Q: What does r2SCAN+rVV10 give for one N2 molecule in amorphous SiO2 (at one cell's lowest site, centred 3.1 Å from the nearest atom of the undisturbed glass, closest contact N to O 3.07 Å, at rest) (remark: a learned potential made the glass)?
A: The highest harmonic frequency from the guest-only partial Hessian is 2490 cm^-1, the rigid-host harmonic frequency ω of guest mode 2 (in descending order of frequency) is 120 cm^-1, the 3rd highest harmonic frequency of the guest (host atoms fixed) is 100 cm^-1, the 4th largest harmonic wavenumber of the guest species with the host immobilized is 80 cm^-1, the 5th largest harmonic wavenumber of the guest species with the host immobilized is 80 cm^-1 and the 6th largest harmonic wavenumber of the guest species with the host immobilized is 50 cm^-1.